Computed values

| crystal | symmetry | case | method | Bader charge of the Ta atom in charge state 0 [e] | Bader charge of the Ta atom in charge state -1 [e] |
|---|---|---|---|---|---|
| HZO | P-1 | Ta in an interstitial position, an ordered alloy | DFT (r2SCAN) | 1.40 | 1.27 |